Simulation summary

formula & space group & system & theory & remark & result \\
\hline
4H-SiC & - & $\mathrm{K_{C}}$, hexagonal C position in the 4H lattice, charge q = +1, 2 unpaired e⁻, free-carrier scattering omitted, defects at 1E20/cm3, directional avg. & r²SCAN + T-matrix and Boltzmann transport & this method missed its lab check on dopants that give free carriers; the defect's scattering is probably a little low; leaves out scattering by the defect's spin or reorientation & phonon thermal conductivity at 300 K with defect-induced force-constant changes but no mass difference 192 W/mK \\
wurtzite GaN & P63mc & interstitial Ta, charge +3, no free-carrier scattering, averaged over directions & HSE06 (partly with r²SCAN force constants) + T-matrix and Boltzmann transport & the same calculation in r2SCAN missed its lab check on dopants that give free carriers; the defect's scattering is probably a little low; rough, as a distortion around the defect is nearly unstable & lattice thermal conductivity (LTC) with 1 × 10^17 defects/cm^3 at T = 300 K 235 W/mK; κ$_{lat}$(300 K) at a defect concentration of 1×10¹⁸ cm⁻³ 216 W/mK; κ$_L$ at 300 K with 1 × 10¹⁹ defects/cm³ 142 W/mK; lattice thermal conductivity (LTC) with 1 × 10^20 defects/cm^3 at T = 300 K 43.3 W/mK \\
zinc-blende GaSb & F-43m & Na on Ga's site, charge -2, Na relaxed off the site, like an interstitial beside a vacancy, no free-carrier scattering & PBEsol (partly with r²SCAN force constants) + T-matrix and Boltzmann transport & the same calculation in r2SCAN missed its lab check on dopants that give free carriers; the defect's scattering is probably a little low; from a small supercell, whose images affect the defect strongly; the host's gap nearly or wholly closes in this functional & lattice thermal conductivity (LTC) with 1 × 10^17 defects/cm^3 at T = 300 K 29.7 W/mK; κ$_{lat}$(300 K) at a defect concentration of 1×10¹⁸ cm⁻³ 27.8 W/mK; κ$_L$ at 300 K with 1 × 10¹⁹ defects/cm³ 20.0 W/mK; lattice thermal conductivity (LTC) with 1 × 10^20 defects/cm^3 at T = 300 K 9.61 W/mK; phonon heat conductivity for 1 × 10²¹ defects per cubic centimeter at 300 K 3.52 W/mK \\
wurtzite InN & P6$_3$mc & $\mathrm{Ti_{In}}$, defect charge +1, conc. 1E20 cm-3, w/o free-carrier scattering, directional avg. & HSE06 (partly with r²SCAN force constants) + T-matrix and Boltzmann transport & the same calculation in r2SCAN missed its lab check on dopants that give free carriers; from a small supercell, whose images affect the defect strongly & phonon thermal conductivity at 300 K with the defect's mass mismatch but unchanged force constants 85.0 W/mK \\
rutile GeO$_2$ & P4$_2$/mnm & $\mathrm{Mg_{i}}$, +2 charge state, excluding phonon scattering by free carriers, isotropic average & HSE06 (partly with r²SCAN force constants) + T-matrix and Boltzmann transport & the same calculation in r2SCAN missed its lab check on dopants that give free carriers; the defect's scattering is probably a little low & lattice thermal conductivity (LTC) with 1 × 10^17 defects/cm^3 at T = 300 K 52.4 W/mK; κ$_{lat}$(300 K) at a defect concentration of 1×10¹⁸ cm⁻³ 52.0 W/mK; κ$_L$ at 300 K with 1 × 10¹⁹ defects/cm³ 48.4 W/mK; lattice thermal conductivity (LTC) with 1 × 10^20 defects/cm^3 at T = 300 K 33.7 W/mK; phonon heat conductivity for 1 × 10²¹ defects per cubic centimeter at 300 K 14.9 W/mK \\
β-Ga2O3 & C2/m & V on Ga's site, octahedral Ga site, charge +2, no free-carrier scattering, 1e20 defects/cm³, averaged over directions & r²SCAN + T-matrix and Boltzmann transport & this method missed its lab check on dopants that give free carriers; the defect's scattering is probably a little low; the change in the bonds probably reaches beyond the atoms calculated & phonon thermal conductivity at 300 K with defect-induced force-constant changes but no mass difference 15.0 W/mK \\
wurtzite AlN & P6$_3$mc & $\mathrm{As_{i}}$, charge q = 0, spin moment 1 μ$_B$, n$_{def}$ = 1×10²⁰ cm⁻³, orientationally averaged & PBEsol (partly with r²SCAN force constants) + T-matrix and Boltzmann transport & the same calculation in r2SCAN missed its lab check; leaves out scattering by the defect's spin or reorientation & lattice thermal conductivity at 300 K with a boundary scattering length of 20 nm 23.2 W/mK; lattice thermal conductivity at 300 K with a boundary scattering length of 100 nm 40.8 W/mK; lattice thermal conductivity at 300 K with a boundary scattering length of 1000 nm 58.0 W/mK \\
ZnInGaO$_4$ & R3m & $\mathrm{Mn_{Ga}}$, ordered structure, neutral defect, 4 unpaired electrons, defect concentration 1 × 10²⁰ cm⁻³, directionally averaged & r²SCAN + T-matrix and Boltzmann transport & this method missed its lab check; leaves out scattering by the defect's spin or reorientation; the real, disordered material conducts heat much less well & lattice thermal conductivity at 300 K with a boundary scattering length of 20 nm 5.61 W/mK; lattice thermal conductivity at 300 K with a boundary scattering length of 100 nm 10.0 W/mK; lattice thermal conductivity at 300 K with a boundary scattering length of 1000 nm 16.8 W/mK \\
α-Al$_2$O$_3$ & R-3c & $\mathrm{F_{i}}$, +1 charge state, excluding phonon scattering by free carriers, isotropic average & r²SCAN + T-matrix and Boltzmann transport & this method missed its lab check on dopants that give free carriers; the defect's scattering is probably a little low; may not be converged in the phonon mesh & lattice thermal conductivity (LTC) with 1 × 10^17 defects/cm^3 at T = 300 K 39.5 W/mK; κ$_{lat}$(300 K) at a defect concentration of 1×10¹⁸ cm⁻³ 39.4 W/mK; κ$_L$ at 300 K with 1 × 10¹⁹ defects/cm³ 38.0 W/mK; lattice thermal conductivity (LTC) with 1 × 10^20 defects/cm^3 at T = 300 K 29.7 W/mK; phonon heat conductivity for 1 × 10²¹ defects per cubic centimeter at 300 K 14.4 W/mK \\
cubic GaAs & - & $\mathrm{Ti_{i}}$, q = +1, S = 3/2, without phonon–carrier scattering, n$_{def}$ = 1×10²⁰ cm⁻³ & PBEsol (partly with r²SCAN force constants) + T-matrix and Boltzmann transport & the same calculation in r2SCAN missed its lab check on dopants that give free carriers; the defect's scattering is probably a little low; leaves out scattering by the defect's spin or reorientation & lattice thermal conductivity at 300 K with defect scattering from force-constant changes only (defect mass neglected) 25.0 W/mK \\
diamond cubic Si & - & $\mathrm{Pd_{i}}$, charge q = 0, n$_{def}$ = 1×10²⁰ cm⁻³ & PBEsol (partly with r²SCAN force constants) + T-matrix and Boltzmann transport & the same calculation in r2SCAN missed its lab check; rough, as an atom is too loosely held to be harmonic & lattice thermal conductivity at 300 K with defect scattering from force-constant changes only (defect mass neglected) 68.8 W/mK \\
C & Fd-3m & $\mathrm{Fe_{i}}$, N$_{defect}$ = 1e20 cm^-3, charge state +2, free-carrier scattering omitted & HSE06 (partly with r²SCAN force constants) + T-matrix and Boltzmann transport & the same calculation in r2SCAN missed its lab check on dopants that give free carriers; from a small supercell, whose images affect the defect strongly & lattice thermal conductivity at 300 K with a boundary scattering length of 20 nm 55.8 W/mK; lattice thermal conductivity at 300 K with a boundary scattering length of 100 nm 122 W/mK; lattice thermal conductivity at 300 K with a boundary scattering length of 1000 nm 182 W/mK \\
diamond-cubic Ge & - & $\mathrm{B_{i}}$, N$_{defect}$ = 1e20 cm^-3, charge state -1, free-carrier scattering omitted & r²SCAN + T-matrix and Boltzmann transport & this method missed its lab check on dopants that give free carriers; rough, as its electronic state depends on the k-points & lattice thermal conductivity at 300 K with defect scattering from force-constant changes only (defect mass neglected) 28.2 W/mK \\
c-BAs & - & $\mathrm{Na_{B}}$, q = -2, Na relaxed into a vacancy–Na_i-like complex, phonon–electron scattering omitted, n$_{def}$ = 1 × 10^20 cm^-3 & HSE06 (partly with r²SCAN force constants) + T-matrix and Boltzmann transport & the same calculation in r2SCAN missed its lab check on dopants that give free carriers; from a small supercell, whose images affect the defect strongly; rough, as a distortion around the defect is nearly unstable & phonon thermal conductivity at 300 K with the defect's mass mismatch but unchanged force constants 1160 W/mK; phonon thermal conductivity at 300 K with defect-induced force-constant changes but no mass difference 98.6 W/mK \\
β-Si$_3$N$_4$ & - & $\mathrm{B_{Si}}$, neutral charge state, 1 unpaired electron, defect concentration 1 × 10²⁰ cm⁻³ & PBEsol (partly with r²SCAN force constants) + T-matrix and Boltzmann transport & the same calculation in r2SCAN missed its lab check; leaves out scattering by the defect's spin or reorientation; this method makes the pure crystal's conductivity far too high; sensitive to a small gap between the defect's levels & phonon thermal conductivity normal to the c-axis at 300 K 86.3 W/mK; κ$_L$ ∥ c at 300 K 188 W/mK \\
cubic BN & - & $\mathrm{Al_{i}}$, charge state +1, free-carrier scattering neglected & PBEsol (partly with r²SCAN force constants) + T-matrix and Boltzmann transport & the same calculation in r2SCAN missed its lab check on dopants that give free carriers; the defect's scattering is probably a little low; rough, as it's largely extrapolated to long waves; from a small supercell, whose images affect the defect strongly & phonon heat conductivity for 1 × 10²¹ defects per cubic centimeter at 300 K 59.6 W/mK \\
monoclinic HfO$_2$ & - & $\mathrm{Cu_{i}}$, +1 charge state, excluding phonon scattering by free carriers, isotropic average & HSE06 (partly with r²SCAN force constants) + T-matrix and Boltzmann transport & the same calculation in r2SCAN missed its lab check on dopants that give free carriers; the defect's scattering is probably a little low; the host's anharmonic force constants fit less well than usual; rough, as an atom is too loosely held to be harmonic & lattice thermal conductivity (LTC) with 1 × 10^17 defects/cm^3 at T = 300 K 13.1 W/mK; κ$_{lat}$(300 K) at a defect concentration of 1×10¹⁸ cm⁻³ 13.0 W/mK; κ$_L$ at 300 K with 1 × 10¹⁹ defects/cm³ 12.8 W/mK; lattice thermal conductivity (LTC) with 1 × 10^20 defects/cm^3 at T = 300 K 11.2 W/mK; phonon heat conductivity for 1 × 10²¹ defects per cubic centimeter at 300 K 6.61 W/mK \\
zincblende ZnTe & - & $\mathrm{H_{i}}$, N$_{defect}$ = 1e20 cm^-3, charge state -1, free-carrier scattering omitted & PBEsol (partly with r²SCAN force constants) + T-matrix and Boltzmann transport & the same calculation in r2SCAN missed its lab check on dopants that give free carriers; the defect's scattering is probably a little low; rough, as an atom is too loosely held to be harmonic & lattice thermal conductivity at 300 K with a boundary scattering length of 20 nm 2.18 W/mK; lattice thermal conductivity at 300 K with a boundary scattering length of 100 nm 3.85 W/mK; lattice thermal conductivity at 300 K with a boundary scattering length of 1000 nm 5.91 W/mK \\
bixbyite In2O3 & Ia-3 & Mn on In's site, C2-symmetric In site, charge +1, 3 unpaired electrons, no free-carrier scattering, 1e20 defects/cm³ & HSE06 (partly with r²SCAN force constants) + T-matrix and Boltzmann transport & the same calculation in r2SCAN missed its lab check on dopants that give free carriers; the defect's scattering is probably a little low; leaves out scattering by the defect's spin or reorientation & lattice thermal conductivity at 300 K with a boundary scattering length of 20 nm 3.53 W/mK; lattice thermal conductivity at 300 K with a boundary scattering length of 100 nm 5.75 W/mK; lattice thermal conductivity at 300 K with a boundary scattering length of 1000 nm 9.54 W/mK \\
rutile SnO$_2$ & P4$_2$/mnm & $\mathrm{Fe_{i}}$, q = +2, S = 4/2, without phonon–carrier scattering, n$_{def}$ = 1×10²⁰ cm⁻³ & r²SCAN + T-matrix and Boltzmann transport & this method missed its lab check on dopants that give free carriers; the defect's scattering is probably a little low; leaves out scattering by the defect's spin or reorientation & phonon thermal conductivity normal to the c-axis at 300 K 25.9 W/mK; κ$_L$ ∥ c at 300 K 41.1 W/mK \\
zinc-blende ZnSe & F-43m & Sb on Zn's site, charge +1, no free-carrier scattering, 1e20 defects/cm³ & PBEsol (partly with r²SCAN force constants) + T-matrix and Boltzmann transport & the same calculation in r2SCAN missed its lab check on dopants that give free carriers; the defect's scattering is probably a little low; from a small supercell, whose images affect the defect strongly & lattice thermal conductivity at 300 K with a boundary scattering length of 20 nm 3.01 W/mK; lattice thermal conductivity at 300 K with a boundary scattering length of 100 nm 5.02 W/mK; lattice thermal conductivity at 300 K with a boundary scattering length of 1000 nm 7.22 W/mK \\